LaZnSn (P-6m2, No. 187) was studied in DFT (r2SCAN), where its permittivity at 633 nm (ε1) equals 5.1 and its permittivity at 633 nm (ε2) equals 12.

Within DFT (r2SCAN), PtAg2Au (R-3m) is found to have a bulk modulus of 154 GPa.

Rb2PbNpBr8 (P2/m) was studied in r2SCAN+U, where its formation energy equals -1.59 eV/atom.

TaVNiPt (Pmmm, No. 47) was studied in DFT (r2SCAN), where its mean Bader charge (Ta) equals 1.05 e, its mean Bader charge (V) equals 0.90 e, its mean Bader charge (Ni) equals -0.42 e and its mean Bader charge (Pt) equals -1.53 e.

MgMn4Cr2O12 (C2, No. 5) was studied in r2SCAN+U+rVV10, where its electron effective mass equals 3.60 m_e.

Within r2SCAN+rVV10, Cs3Li2YBr9 (P-3m1, No. 164) is found to have a nearest neighbours (Li–Br) of 2.64 Å, a nearest neighbours (Y–Br) of 2.76 Å and a nearest neighbours (Cs–Br) of 3.82 Å.

Sr2MgReO6 (C2/m, No. 12) was studied in DFT (r2SCAN), where its reflectance (450 nm) equals 18 %, its reflectance (550 nm) equals 14 %, its reflectance (633 nm) equals 12 % and its reflectance (650 nm) equals 11 %.

Within DFT (r2SCAN), HfTi2SnC (P4/mmm, No. 123) is found to have an interband ε2 (3 eV) of 17 and an interband ε2 (5 eV) of 11.

Within r2SCAN+U, Fe2TeO6 (P42/mnm) is found to have a shear modulus of 101 GPa, a Young's modulus of 260 GPa, a Poisson ratio of 0.29, a density of 5.72 g/cm³, a hydrostatic bulk modulus of 200 GPa and a universal anisotropy index of 1.1.

Within DFT (r2SCAN), ordered Mg1.5Zn0.5Ag (Cmmm, No. 65) is found to have a colour CIELAB (L*) of 93, a colour CIELAB (a*) of -1, a colour CIELAB (b*) of -1 and a colour CIELAB (C*) of 1.

Within DFT (r2SCAN), NbV2Sn (Ama2, No. 40) is found to have a states at Fermi level with spin-orbit coupling of 0.76 per eV per atom.

Sc4NiRu2 (R-3m, No. 166) was studied in DFT (r2SCAN), where its states at the Fermi level per eV per atom of its element (Sc 3d) equals 0.48, its states at the Fermi level per eV per atom of its element (Ni 3d) equals 0.21 and its states at the Fermi level per eV per atom of its element (Ru 4d) equals 0.13.